Simulation summary

r²SCAN+rVV10 run on triclinic CuC6H8O4·2H2O in P-1, no. 2 finished: valence band effective density of states Nv at room temperature = 9.6e+19 per cm³, VB1–VB2 splitting in the spin channel of the VBM = 0.80 eV, separation of the valence-band edges of the two spin channels = 0.37 eV
r²SCAN+U run on monoclinic WInLiF6 in C2/c, no. 15 finished: valence band effective density of states Nv at room temperature = 6.2e+20 per cm³, VB1–VB2 splitting in the spin channel of the VBM = 0.00 eV, separation of the valence-band edges of the two spin channels = 0.82 eV
r2SCAN meta-GGA run on monoclinic NpCe2Ca3N6 in C2/m, no. 12 finished: valence band effective density of states Nv at room temperature = 5.2e+20 per cm³, VB1–VB2 splitting in the spin channel of the VBM = 0.01 eV, separation of the valence-band edges of the two spin channels = 1.14 eV
r²SCAN+U run on orthorhombic MoCd2LiF8 in Cmmm, no. 65 finished: valence band effective density of states Nv at room temperature = 6.2e+20 per cm³, VB1–VB2 splitting in the spin channel of the VBM = 0.07 eV, separation of the valence-band edges of the two spin channels = 2.31 eV
r²SCAN+U run on monoclinic Mn3CoLi4O8 in C2/m, no. 12 finished: valence band effective density of states Nv at room temperature = 3.7e+19 per cm³, VB1–VB2 splitting in the spin channel of the VBM = 0.07 eV, separation of the valence-band edges of the two spin channels = 0.68 eV
r²SCAN+U run on monoclinic MoLaCa2O6 in P2_1/c, no. 14 finished: valence band effective density of states Nv at room temperature = 5.8e+19 per cm³, VB1–VB2 splitting in the spin channel of the VBM = 0.06 eV, separation of the valence-band edges of the two spin channels = 1.60 eV
r²SCAN+U run on Ca3Cr3(PO4)4 in P-1 finished: valence band effective density of states Nv at room temperature = 7e+20 per cm³, VB1–VB2 splitting in the spin channel of the VBM = 0.00 eV, separation of the valence-band edges of the two spin channels = 0.32 eV
r²SCAN+U run on MgV3O8 in P21/c finished: valence band effective density of states Nv at room temperature = 1.2e+21 per cm³, VB1–VB2 splitting in the spin channel of the VBM = 0.00 eV, separation of the valence-band edges of the two spin channels = 1.38 eV